Relaxed structures from a DFT study of these cases:
- a Si dangling bond (backed by two O and one Si) with added OH near the interface of SiO2 on Si(111)
- a Si dangling bond (backed by two O and one Si) near the interface of SiO2 on Si(111)

They can include metastable forms and reference structures, such as a clean host or a free molecule. Learned potentials proposed many of the starting structures, and made any amorphous part.

A periodic cell (H6O86Si182), relaxed in r2SCAN:
274
Lattice="11.5491 0 0 0 13.3358 0 -0.2515 0.7446 30.4363" pbc="T T T"
Si 7.61 0.201 0.638
Si 9.534 3.624 0.554
Si 11.435 0.28 0.677
Si 1.953 3.451 0.726
Si 0.025 6.896 0.719
Si 3.746 6.93 0.719
Si 1.848 10.274 0.704
Si 5.6 10.332 0.677
Si 9.582 10.263 0.659
Si 3.778 0.389 0.767
Si 5.668 3.598 0.806
Si 7.608 6.851 0.838
Si 7.585 9.167 1.334
Si 7.639 2.461 1.386
Si 11.454 2.506 1.423
Si 1.846 12.519 1.42
Si 1.89 5.716 1.476
Si 9.603 5.807 1.474
Si 11.486 9.135 1.471
Si 3.747 9.15 1.505
Si 5.67 12.522 1.492
Si 9.539 12.472 1.469
Si 5.65 5.815 1.569
Si 3.814 2.499 1.741
Si 7.613 9.158 3.74
Si 7.641 2.47 3.778
Si 11.468 2.492 3.805
Si 1.869 5.773 3.841
Si 9.581 5.803 3.83
Si 11.473 9.14 3.825
Si 1.845 12.497 3.798
Si 5.688 12.497 3.848
Si 9.545 12.479 3.824
Si 5.679 5.819 3.902
Si 3.769 9.15 3.852
Si 3.788 2.486 4.032
Si 9.551 1.369 4.603
Si 7.636 4.696 4.592
Si 11.484 4.693 4.639
Si 1.845 8.015 4.604
Si 9.53 8.042 4.585
Si 5.707 8.058 4.621
Si 3.756 11.381 4.623
Si 7.616 11.362 4.595
Si 11.474 11.371 4.6
Si 1.82 1.361 4.65
Si 5.738 1.365 4.668
Si 3.773 4.718 4.721
Si 1.831 1.358 7.01
Si 5.726 1.361 7.013
Si 9.551 1.368 6.968
Si 3.778 4.712 7.048
Si 7.638 4.705 6.955
Si 11.483 4.701 6.99
Si 1.852 8.027 6.96
Si 9.543 8.04 6.96
Si 5.71 8.052 6.98
Si 3.767 11.377 6.986
Si 7.628 11.361 6.96
Si 11.472 11.37 6.961
Si 7.64 0.239 7.771
Si 11.454 0.243 7.785
Si 3.776 0.262 7.785
Si 1.845 3.586 7.788
Si 5.723 3.594 7.765
Si 9.55 3.592 7.752
Si 3.78 6.942 7.774
Si 7.623 6.927 7.766
Si 11.473 6.931 7.755
Si 1.836 10.249 7.75
Si 5.7 10.271 7.769
Si 9.551 10.259 7.763
Si 1.852 3.591 10.135
Si 5.733 3.594 10.111
Si 9.554 3.598 10.102
Si -0.061 6.934 10.117
Si 3.784 6.932 10.122
Si 7.625 6.932 10.135
Si 1.833 10.243 10.108
Si 5.705 10.268 10.129
Si 9.557 10.264 10.133
Si 7.634 13.575 10.125
Si 11.452 13.578 10.146
Si 3.779 0.262 10.154
Si -0.088 2.478 10.891
Si 3.801 2.511 10.894
Si 7.648 2.462 10.892
Si 1.863 5.815 10.913
Si 5.694 5.806 10.916
Si 9.563 5.825 10.885
Si -0.086 9.14 10.95
Si 3.768 9.155 10.886
Si 7.633 9.163 10.922
Si 1.839 12.459 10.893
Si 5.708 12.481 10.941
Si 9.528 12.473 10.969
Si -0.079 2.48 13.235
Si 3.821 2.539 13.242
Si 7.666 2.458 13.241
Si 9.581 5.831 13.232
Si 3.766 9.152 13.228
Si 1.833 12.445 13.241
Si 1.879 5.816 13.277
Si 5.692 5.797 13.278
Si -0.096 9.133 13.33
Si 7.64 9.169 13.287
Si 5.709 12.481 13.31
Si 9.504 12.481 13.347
Si 1.89 1.373 13.86
Si 7.666 4.692 13.944
Si 5.719 1.398 14.03
Si -0.056 4.7 14.019
Si 5.698 8.043 13.965
Si 3.767 11.355 14.038
Si 9.574 1.382 14.125
Si 1.869 8.033 14.063
Si 9.512 8.012 14.134
Si -0.117 11.371 14.085
Si 3.77 4.727 14.187
Si 7.59 11.353 14.211
Si 1.934 1.343 16.148
Si 7.693 4.656 16.259
Si 5.694 8.04 16.284
Si 5.717 1.407 16.373
Si -0.028 4.706 16.366
Si 1.887 8.035 16.42
Si 3.737 11.338 16.387
Si 11.376 11.364 16.447
Si 9.606 1.404 16.52
Si 9.473 7.945 16.528
Si 3.774 4.734 16.634
Si 7.548 11.33 16.643
Si 3.804 13.577 17.049
Si 1.764 10.271 17.119
Si 0.071 13.627 17.084
Si 1.812 3.461 17.153
Si 5.798 3.635 17.163
Si 9.614 3.672 17.25
Si 7.451 6.785 17.174
Si -0.042 6.922 17.159
Si 7.609 13.648 17.196
Si 3.853 7.045 17.327
Si 5.551 10.152 17.302
Si 9.495 10.157 17.328
H 3.762 13.609 18.529
O 0.559 0.492 18.661
O 6.933 6.456 18.731
O 7.431 0.568 18.819
O 1.498 3.066 18.764
O 6.131 3.867 18.772
O 1.64 10.302 18.752
O 9.748 3.899 18.891
O 4.152 7.431 18.926
O 5.22 9.854 18.914
O 9.574 9.92 18.973
Si 0.102 6.842 19.479
Si 1.206 1.668 19.567
Si 6.56 5.159 19.663
H 1.257 4.875 19.783
Si 4.526 8.717 19.878
O 1.284 5.817 20.003
O 10.191 6.296 20.004
O 8.01 11.687 20.034
O 0.576 8.272 20.115
Si 9.511 4.822 20.219
Si 1.594 9.549 20.174
Si 8.043 13.291 20.169
O 2.57 1.161 20.263
O 9.543 0.5 20.378
Si 8.908 10.387 20.375
O 7.921 4.859 20.483
O 3.117 9.156 20.544
O 0.147 1.938 20.746
O 5.312 5.378 20.678
O 7.973 9.26 21.047
O 5.524 8.49 21.153
O 1.099 10.635 21.249
O 10.036 10.757 21.446
O 7.198 13.74 21.435
Si 10.655 0.924 21.465
O 10.185 4.194 21.526
O 4.791 1.415 21.557
Si 3.193 1.5 21.71
H 1.42 6.359 21.735
O -0.134 12.92 21.939
Si -0.128 11.305 22.041
Si 6.705 9.177 22.053
O 2.748 2.994 22.164
Si 5.216 5.519 22.291
Si 6.042 0.876 22.415
O 1.349 6.689 22.647
O 6.298 10.653 22.584
O 10.061 1.823 22.681
O 6.667 6.112 22.668
O 3.972 6.444 22.778
O 2.654 13.795 22.836
Si 10.478 3.393 22.89
O 5.163 4.101 23.066
O 0.472 3.491 23.27
O 5.551 12.998 23.332
O 6.649 2.006 23.38
O 7.092 8.432 23.459
Si 2.034 3.407 23.573
Si 2.571 6.316 23.624
O -0.022 10.879 23.579
Si 6.028 11.572 23.885
Si 7.029 6.912 24.011
Si 6.03 3.273 24.144
O 9.72 4.062 24.131
O 2.552 4.793 24.161
Si 2.271 0.699 24.403
O 8.423 6.359 24.647
O 2.363 2.282 24.683
O 0.743 13.609 24.653
O 7.25 4.069 24.808
O 4.815 11.029 24.796
O 7.33 11.749 24.846
O 2.287 10.863 24.936
H 9.855 13.078 24.863
O 5.793 6.618 25.042
O 2.359 7.186 24.978
Si 0.7 10.592 24.983
Si 8.66 4.796 25.07
O 0.537 9.044 25.335
O 3.3 13.227 25.348
O 5.054 2.834 25.354
Si 3.536 11.64 25.575
Si 11.103 13.077 25.62
Si 1.448 7.941 26.074
O 0.024 11.58 26.073
Si 7.538 11.977 26.44
O 9.1 4.678 26.622
Si 5.725 6.266 26.628
O 7.524 13.546 26.824
O 10.929 0.676 26.916
Si 5.094 3.246 26.918
O 8.939 11.294 26.887
O 5.798 4.704 27.024
O 0.338 7.117 26.951
O 7.028 7.035 27.154
O 2.459 8.589 27.174
O 3.752 11.426 27.168
O 4.35 6.79 27.26
O 6.36 11.258 27.252
O 3.629 3.307 27.57
O 5.917 2.126 27.73
O 8.485 2.424 27.794
O 10.936 3.175 27.823
O 10.629 9.37 27.801
Si 7.31 1.353 27.948
O 1.558 1.767 27.914
Si 9.417 3.726 27.892
Si -0.043 1.672 28.033
Si 3.747 8.078 28.006
O 4.89 9.216 28.021
Si 5.014 10.823 27.991
O 9.462 7.051 28.091
Si 10.906 7.778 28.065
Si 9.309 10.273 28.084
Si 7.964 7.628 28.291
O 8.064 9.241 28.256
Si 2.688 2.629 28.68
O 9.202 4.447 29.332
O 7.331 0.724 29.436
O 11.072 1.07 29.47
O 0.016 7.598 29.524
O 3.364 7.681 29.515
O 9.468 11.118 29.45
O 5.066 11.351 29.508
O 3.516 1.572 29.603
O 1.989 3.81 29.568
H 1.614 10.974 29.648
O 7.268 7.214 29.673
H 5.252 4.361 29.761

A periodic cell (H6O86Si182), relaxed in HSE06:
274
Lattice="11.5491 0 0 0 13.3358 0 -0.2515 0.7446 30.4363" pbc="T T T"
Si 9.542 3.619 0.561
Si 7.61 0.209 0.658
Si 11.443 0.281 0.696
Si 1.959 3.455 0.749
Si 0.024 6.899 0.729
Si 3.751 6.931 0.727
Si 1.848 10.279 0.731
Si 5.597 10.333 0.688
Si 9.583 10.261 0.677
Si 3.78 0.394 0.792
Si 5.675 3.6 0.835
Si 7.614 6.855 0.856
Si 7.647 2.465 1.408
Si 11.459 2.506 1.441
Si 7.584 9.17 1.353
Si 1.85 12.522 1.446
Si 1.893 5.721 1.484
Si 9.607 5.803 1.485
Si 3.747 9.15 1.52
Si 11.488 9.136 1.49
Si 5.672 12.522 1.506
Si 9.541 12.474 1.477
Si 5.654 5.819 1.584
Si 3.819 2.502 1.764
Si 7.645 2.473 3.794
Si 11.47 2.494 3.818
Si 1.87 5.777 3.847
Si 9.584 5.802 3.839
Si 11.474 9.141 3.84
Si 7.613 9.161 3.753
Si 1.846 12.499 3.817
Si 9.546 12.482 3.831
Si 5.681 5.823 3.914
Si 3.772 9.151 3.864
Si 5.689 12.498 3.859
Si 3.789 2.488 4.051
Si 9.554 1.369 4.614
Si 7.638 4.699 4.6
Si 11.487 4.696 4.647
Si 1.847 8.016 4.612
Si 9.531 8.041 4.593
Si 5.709 8.06 4.632
Si 3.759 11.382 4.633
Si 7.619 11.365 4.604
Si 11.474 11.373 4.609
Si 1.821 1.364 4.663
Si 5.741 1.366 4.676
Si 3.774 4.722 4.728
Si 1.831 1.36 7.018
Si 5.727 1.362 7.019
Si 9.553 1.369 6.975
Si 7.638 4.708 6.959
Si 11.485 4.703 6.995
Si 1.852 8.028 6.966
Si 9.542 8.04 6.964
Si 5.711 8.055 6.987
Si 3.768 11.378 6.993
Si 7.629 11.363 6.966
Si 11.471 11.372 6.967
Si 3.779 4.715 7.053
Si 7.642 0.24 7.774
Si 11.454 0.244 7.789
Si 3.777 0.263 7.787
Si 1.846 3.588 7.79
Si 5.724 3.596 7.764
Si 9.551 3.594 7.753
Si 3.78 6.945 7.777
Si 7.623 6.928 7.77
Si 11.473 6.933 7.757
Si 1.836 10.25 7.752
Si 5.701 10.273 7.773
Si 9.551 10.259 7.765
Si 1.852 3.592 10.135
Si 5.733 3.596 10.107
Si 9.553 3.6 10.101
Si -0.062 6.936 10.116
Si 3.783 6.934 10.122
Si 7.624 6.933 10.135
Si 1.831 10.244 10.106
Si 5.705 10.27 10.129
Si 9.556 10.265 10.131
Si 7.633 13.576 10.124
Si 11.451 13.579 10.145
Si 3.778 0.264 10.152
Si -0.089 2.48 10.885
Si 3.802 2.513 10.889
Si 7.647 2.464 10.886
Si 1.862 5.817 10.909
Si 5.693 5.807 10.911
Si 9.562 5.827 10.883
Si -0.088 9.142 10.946
Si 3.767 9.157 10.881
Si 7.633 9.163 10.917
Si 1.838 12.46 10.888
Si 5.707 12.483 10.936
Si 9.527 12.474 10.964
Si -0.082 2.483 13.225
Si 3.821 2.542 13.234
Si 7.663 2.46 13.232
Si 9.579 5.833 13.229
Si 3.763 9.154 13.219
Si 1.83 12.446 13.234
Si 1.877 5.817 13.268
Si 5.689 5.797 13.269
Si -0.099 9.134 13.323
Si 7.639 9.169 13.278
Si 5.706 12.485 13.301
Si 9.502 12.483 13.336
Si 1.888 1.375 13.843
Si 7.662 4.693 13.933
Si 5.717 1.401 14.023
Si -0.057 4.702 14.01
Si 5.696 8.044 13.951
Si 3.765 11.357 14.026
Si 9.572 1.384 14.111
Si 1.866 8.034 14.051
Si 9.51 8.013 14.129
Si 11.429 11.373 14.074
Si 3.767 4.729 14.175
Si 7.587 11.354 14.193
Si 1.934 1.345 16.128
Si 7.687 4.656 16.247
Si 5.691 8.041 16.267
Si 5.716 1.41 16.365
Si -0.029 4.705 16.353
Si 1.882 8.036 16.404
Si 3.732 11.34 16.371
Si 11.37 11.366 16.433
Si 9.604 1.406 16.5
Si 9.47 7.946 16.522
Si 3.769 4.739 16.617
Si 7.541 11.331 16.615
Si 3.801 13.579 17.03
Si 1.811 3.458 17.139
Si -0.043 6.92 17.148
Si 1.758 10.272 17.099
Si 0.071 13.631 17.061
Si 5.791 3.641 17.152
Si 9.61 3.674 17.23
Si 7.445 6.785 17.16
Si 7.61 13.645 17.176
Si 3.851 7.052 17.309
Si 5.547 10.154 17.281
Si 9.484 10.163 17.313
H 3.749 13.613 18.508
O 0.562 0.497 18.634
O 1.505 3.06 18.748
O 6.924 6.455 18.712
O 1.639 10.297 18.729
O 7.442 0.547 18.798
O 6.112 3.879 18.76
O 9.739 3.905 18.868
O 4.154 7.442 18.904
O 5.225 9.856 18.891
O 9.544 9.947 18.957
Si 1.21 1.662 19.547
Si 0.11 6.841 19.47
Si 6.553 5.165 19.651
H 1.28 4.889 19.779
Si 4.532 8.725 19.857
O 1.295 5.828 19.999
O 10.207 6.284 19.995
O 0.583 8.273 20.093
O 8 11.695 20.074
O 2.57 1.155 20.249
Si 9.509 4.819 20.2
Si 1.599 9.55 20.151
Si 8.04 13.3 20.164
O 9.542 0.498 20.365
Si 8.901 10.391 20.374
O 7.92 4.87 20.456
O 3.123 9.165 20.517
O 0.15 1.919 20.727
O 5.319 5.378 20.683
O 7.973 9.259 21.042
O 5.526 8.501 21.135
O 1.103 10.636 21.224
Si 10.657 0.912 21.448
O 10.046 10.732 21.434
O 7.195 13.794 21.41
O 10.163 4.175 21.508
O 4.778 1.405 21.561
Si 3.182 1.491 21.701
H 1.44 6.381 21.728
O -0.147 12.904 21.926
Si 6.709 9.164 22.049
Si -0.123 11.291 22.026
O 2.736 2.982 22.152
Si 5.22 5.506 22.296
Si 6.036 0.875 22.408
O 1.37 6.711 22.638
O 6.305 10.626 22.61
O 10.066 1.811 22.664
O 6.671 6.088 22.68
O 3.983 6.431 22.795
O 2.638 13.789 22.825
Si 10.468 3.383 22.871
O 5.164 4.089 23.068
O 0.46 3.495 23.243
O 5.57 12.973 23.301
O 6.622 1.988 23.402
O 7.111 8.405 23.44
Si 2.017 3.401 23.553
Si 2.572 6.313 23.625
O -0.001 10.861 23.559
Si 6.032 11.562 23.892
Si 7.043 6.895 24.012
O 9.712 4.041 24.116
O 2.532 4.785 24.139
Si 6.021 3.267 24.156
Si 2.261 0.695 24.391
O 8.431 6.336 24.649
O 2.341 2.278 24.663
O 0.742 13.594 24.654
O 7.25 4.052 24.813
O 4.811 11.039 24.801
O 2.288 10.866 24.949
O 7.322 11.752 24.866
H 9.85 13.104 24.891
O 2.35 7.163 24.987
Si 0.705 10.582 24.971
Si 8.663 4.772 25.069
O 5.814 6.627 25.053
O 0.548 9.035 25.327
O 3.298 13.232 25.332
O 5.042 2.853 25.37
Si 3.534 11.65 25.577
Si 11.109 13.07 25.63
Si 1.443 7.929 26.077
O 0.009 11.562 26.052
Si 7.527 11.974 26.459
O 9.113 4.649 26.617
Si 5.732 6.277 26.636
Si 5.098 3.26 26.932
O 8.927 11.296 26.91
O 7.509 13.539 26.852
O 10.975 13.984 26.942
O 5.799 4.717 27.032
O 0.326 7.122 26.958
O 7.029 7.039 27.176
O 2.449 8.569 27.182
O 3.752 11.451 27.171
O 4.357 6.801 27.262
O 6.351 11.253 27.266
O 3.644 3.32 27.604
O 5.929 2.142 27.732
O 8.498 2.408 27.799
O 10.944 3.155 27.822
O 10.621 9.37 27.806
O 1.577 1.779 27.935
Si 9.429 3.707 27.895
Si 7.309 1.356 27.963
Si -0.02 1.662 28.049
Si 3.742 8.077 28.012
O 4.864 9.229 28.02
Si 5.001 10.832 27.999
O 9.46 7.052 28.102
Si 10.9 7.783 28.073
Si 9.305 10.271 28.098
Si 7.967 7.631 28.307
O 8.064 9.24 28.269
Si 2.699 2.639 28.708
O 9.218 4.421 29.339
O 7.322 0.75 29.457
O 11.102 1.073 29.491
O 0.003 7.61 29.535
O 3.378 7.681 29.524
O 9.469 11.102 29.47
O 5.06 11.344 29.52
O 3.517 1.581 29.633
O 1.998 3.817 29.594
O 7.282 7.223 29.693
H 1.611 10.987 29.677
H 5.264 4.358 29.792
